First-principles data

Fe7Ni2 [P-3m1], Cu substituting for Ni, 1 in 8 by GGA-PBEsol → lattice constant a 3.984 Å, lattice constant c 7.286 Å, mean distance from the doped site to its 8 nearest neighbours 2.448 Å, change in volume per atom 0.109 %